DFT results

## Hf (P63/mmc), W migration by the vacancy mechanism, on Hf's site, paired with a vacancy of Hf
RPBE on r2SCAN geometries results
remark: not checked against measurements
in-plane migration barrier, (001) plane: 0.86 eV
upper bound on the 3D migration barrier: 0.98 eV
highest saddle-point energy for solute jumps, relative to the most stable solute–vacancy pair: 0.86 eV
E_b(solute–vacancy), with E_b > 0 for attraction: 0.16 eV

## hexagonal NbB2 (P6/mmm), copper diffusion via vacancies, Nb-site substitutional–vacancy pair, vacancy also on the Nb site
RPBE on r2SCAN geometries results
remark: not checked against measurements; activation energies built on it missed their lab check
in-plane migration barrier, (001) plane: 4.97 eV
upper bound on the 3D migration barrier: 7.81 eV
highest saddle-point energy for solute jumps, relative to the most stable solute–vacancy pair: 4.97 eV

## WSi2 (I4/mmm), Cu migration by the vacancy mechanism, on Si's site, paired with a vacancy of Si
optB86b-vdW on r2SCAN geometries results
remark: not checked against measurements; activation energies built on it missed their lab check
in-plane migration barrier, (001) plane: 0.61 eV
upper bound on the 3D migration barrier: 1.67 eV
highest saddle-point energy for solute jumps, relative to the most stable solute–vacancy pair: 0.61 eV

## diffusion of the interstitial H in bulk CsCl-type RuAl
PBEsol results
remark: not checked against measurements
migration energy (E_m): 0.19 eV

## extra Si atom adsorbed on the terminating Si/Zr layer of CuAl2-type Zr2Si(211), most stable bulk-truncated termination
PBEsol results
remark: the same calculation in r2SCAN missed its lab check on pure metals' adatoms; this ideal face wouldn't be stable in equilibrium; the path runs obliquely to this direction
hopping barrier along [-111]: 1.73 eV
migration energy barrier transverse to [-111]: 1.73 eV

## diffusion of the N vacancy along the (10-11) twin boundary in WC-type TaN
PBEsol results
remark: not checked against measurements
migration barrier E_m, [1-210] direction: 1.89 eV
migration barrier E_m, [10-1-2] direction: 3.92 eV
migration barrier along the easiest direction, referenced to bulk: -2.01 eV
migration barrier in the easiest direction minus the bulk's, plus the segregation energy: -3.37 eV

## orthorhombic Al3Ni5 (Cmmm), complex of one Ni atom on an Al site and one Al vacancy, a < b setting
RPBE results
remark: the same calculation in r2SCAN missed its lab check on diffusion in compounds; a lower form of the defect may exist
migration energy along the c axis: 1.36 eV
c-axis diffusion activation energy Q, E_f + E_m, stoichiometric composition at 300 °C: 3.15 eV

## diffusion of the Si self-interstitial along the metastable form of the coincidence interface of Si-terminated NiSi2(111) with N-terminated TiN(111), 7:12 heterointerface supercell, azimuthal angle 10.9°, misfit strain of -2.8% and -2.8% accommodated in TiN
PBEsol results
remark: the same calculation in r2SCAN missed its lab check; an idealized interface; a path might leave an antisite behind; the clean interface may be only metastable
migration barrier E_m, [-101] direction: 1.38 eV
migration barrier E_m, [1-21] direction: 1.38 eV

## Mo vacancy on Mo/Si-terminated A15 Mo3Si(100), most stable bulk-truncated termination
r²SCAN results
remark: this method missed its lab check on pure metals' adatoms
E_m (faster of two perpendicular surface axes): 1.58 eV
activation energy of diffusion, formation plus migration (along the faster of two perpendicular surface axes, stoichiometric crystal at 300 °C): 2.43 eV
activation energy for migration along the slower of two orthogonal surface axes: 2.97 eV
activation energy of diffusion, formation plus migration (along the slower of two perpendicular surface axes, stoichiometric crystal at 300 °C): 3.83 eV

## Al vacancy on the Al/Rh-terminated (211) surface of CsCl-type RhAl, bulk-terminated surface
PBEsol results
remark: the same calculation in r2SCAN missed its lab check on pure metals' adatoms; this ideal face wouldn't be stable in equilibrium
hopping barrier along [01-1]: 1.64 eV
total activation energy of diffusion (E_form + E_mig) in the [01-1] direction, stoichiometric crystal at 300 °C: 2.92 eV
migration energy barrier transverse to [01-1]: 2.90 eV
effective diffusion barrier across [01-1], formation energy plus migration barrier, stoichiometric crystal at 300 °C: 4.19 eV

## tetragonal Ti2N (P42/mnm), cobalt diffusion via vacancies, Ti-site substitutional–vacancy pair, vacancy also on the Ti site
RPBE on r2SCAN geometries results
remark: not checked against measurements; activation energies built on it missed their lab check
migration barrier in all three dimensions: 2.23 eV
highest saddle-point energy for solute jumps, relative to the most stable solute–vacancy pair: 1.72 eV

## Ni vacancy on the Si-terminated (101) surface of MnP-type NiSi, topmost atoms moved to the most favorable positions found, as-cut periodicity retained
PBEsol results
remark: the same calculation in r2SCAN missed its lab check on pure metals' adatoms; a lower path may exist; may depend on the cell's size; this form of the face wouldn't be stable in equilibrium
hopping barrier along [010]: 1.77 eV
migration energy barrier transverse to [010]: 2.39 eV

## Si-I, diffusion of interstitial hafnium, path: the lowest for long-range travel, charge 0
r²SCAN results
remark: a change of spin could lower the barrier
barrier height for migration: 2.26 eV

## monoclinic ZnGaInO4 (P2/m), diffusion of interstitial sulfur, with its cations ordered, path: the lowest for long-range travel along one line, charge 0
HSE06 results
remark: not checked against measurements
barrier height for migration: 0.47 eV

## cubic CoSi2 (Fm-3m), diffusion of interstitial tin
PBEsol on r2SCAN geometries results
remark: not checked against measurements
migration barrier in all three dimensions: 2.63 eV
transition-state solution energy of Sn, highest saddle, vs. elemental bulk Sn: 5.62 eV

## cubic HfN (Fm-3m), silver diffusion via vacancies, Hf-site substitutional–vacancy pair, vacancy also on the Hf site
HSE06 on r2SCAN geometries results
remark: not checked against measurements; a hybrid on so coarse a k-mesh is unreliable in a metal; activation energies built on it missed their lab check
migration barrier in all three dimensions: 3.78 eV

## HfB2 (P6/mmm), Ru migration by the vacancy mechanism, on Hf's site, paired with a vacancy of Hf
r²SCAN results
remark: not checked against measurements; a lower path may be missing; activation energies built on it missed their lab check
in-plane migration barrier, (001) plane: 5.43 eV
highest saddle-point energy for solute jumps, relative to the most stable solute–vacancy pair: 3.71 eV

## the Al vacancy on Al-terminated D022 Al3Hf(001), top atoms shifted to the lowest form found in the cut's own cell
PBEsol results
remark: the same calculation in r2SCAN missed its lab check on pure metals' adatoms
barrier height for migration: 0.42 eV
Q (E_f + E_m) for the stoichiometric crystal at 300 °C: 0.75 eV

## hexagonal TaSi2 (P6222), nickel diffusion via vacancies, Si-site substitutional–vacancy pair, vacancy also on the Si site
optB86b-vdW on r2SCAN geometries results
remark: not checked against measurements; activation energies built on it missed their lab check
activation energy for migration in the [001] direction: 1.04 eV
upper bound on the 3D migration barrier: 1.07 eV
highest saddle-point energy for solute jumps, relative to the most stable solute–vacancy pair: 1.04 eV

## tetragonal Ta4N3 (I4/mmm), ruthenium diffusion via vacancies, ordered alloy, substitutional on the Ta site, paired with a Ta vacancy
optB86b-vdW on r2SCAN geometries results
remark: not checked against measurements; activation energies built on it missed their lab check
in-plane migration barrier, (001) plane: 3.57 eV
upper bound on the 3D migration barrier: 4.01 eV
highest saddle-point energy for solute jumps, relative to the most stable solute–vacancy pair: 1.48 eV

## body-centered cubic Mo, diffusion of interstitial fluorine, path: the lowest for long-range travel
RPBE results
barrier height for migration: 0.21 eV

## cubic WN (Pm-3m), diffusion of interstitial copper
r²SCAN results
remark: not checked against measurements; a lower path may be missing
migration barrier in all three dimensions: 4.14 eV
transition-state solution energy of Cu, highest saddle, vs. elemental bulk Cu: 6.60 eV

## TiN (Fm-3m), Na migration by the vacancy mechanism, on Ti's site, paired with a vacancy of Ti
optB86b-vdW on r2SCAN geometries results
remark: not checked against measurements; activation energies built on it missed their lab check
migration barrier in all three dimensions: 3.80 eV
highest saddle-point energy for solute jumps, relative to the most stable solute–vacancy pair: 2.54 eV

## 2H-AlN, diffusion of interstitial tantalum, path: the lowest for long-range travel within one plane, charge +2
HSE06 results
remark: not checked against measurements
barrier height for migration: 1.64 eV
migration volume ΔV_m = ∂E_m/∂P: -0.5 Å^3

## Ta2N (P-31m), Mo migration by the vacancy mechanism, on Ta's site, paired with a vacancy of Ta
HSE06 on r2SCAN geometries results
remark: not checked against measurements; a hybrid on so coarse a k-mesh is unreliable in a metal; activation energies built on it missed their lab check
in-plane migration barrier, (001) plane: 3.83 eV

## surface vacancy on hcp Ru(11-20), bulk-truncated surface, enlarged supercell with 160 sites
RPBE results
remark: the same calculation in r2SCAN missed its lab check on pure metals' adatoms; uses lower magnetic states in which it wasn't relaxed; this ideal face wouldn't be stable in equilibrium
hopping barrier along [001]: 0.80 eV
migration energy barrier transverse to [001]: 1.54 eV

## hexagonal WC (P-6m2), diffusion of interstitial lithium
PBEsol on r2SCAN geometries results
remark: not checked against measurements
in-plane migration barrier, (001) plane: 4.94 eV
upper bound on the 3D migration barrier: 5.67 eV
transition-state solution energy of Li, highest saddle, vs. elemental bulk Li: 7.50 eV

## Rh (Fm-3m), Ni migration by the vacancy mechanism, path: the lowest for long-range travel, on Rh's site, paired with a vacancy of Rh
PBEsol results
barrier height for migration: 1.71 eV

## diffusion of the Ti self-interstitial along the (101) twin boundary in C54 TiSi2, cell setting with a < b < c
RPBE results
remark: not checked against measurements; may depend on the cell's width
migration barrier E_m, [-101] direction: 0.88 eV

## Mo adatom on Al-terminated A15 Mo3Al(111), most stable bulk-truncated termination
RPBE results
remark: the same calculation in r2SCAN missed its lab check on pure metals' adatoms; its lowest form is Mo on Al's site plus Al adatom; uses lower magnetic states in which it wasn't relaxed; this ideal face wouldn't be stable in equilibrium
barrier height for migration: 1.69 eV
migration barrier counted from the lowest metastable state on its path: 1.48 eV

## ZrSiO4 (I41/amd), H migration by the interstitial mechanism, path: the lowest for long-range travel along one line, charge +1
r²SCAN results
remark: not checked against measurements
barrier height for migration: 0.37 eV
migration volume ΔV_m = ∂E_m/∂P: -0.2 Å^3
dE_m/dε for in-plane biaxial strain, (001) plane (ε > 0 in tension): 16 meV/%
minimum strain derivative of the migration barrier over orientations, uniaxial stress along [100] (tensile strain positive): 7 meV/%
upper limit over orientations of the slope of hopping barrier versus tensile strain, uniaxial loading along [100]: 8 meV/%

## the Nb adatom on Al-terminated D022 Al3Nb(101), ideal cut, lowest-energy termination
PBEsol results
remark: the same calculation in r2SCAN missed its lab check on pure metals' adatoms; its lowest form is Nb on Al's site plus Al adatom; a lower path may exist; this ideal face wouldn't be stable in equilibrium
migration energy barrier transverse to [010]: 2.18 eV
effective diffusion barrier across [010], formation energy plus migration barrier, stoichiometric crystal at 300 °C: 3.08 eV
E_saddle (⊥ [010], relative to the unreconstructed defect): 1.22 eV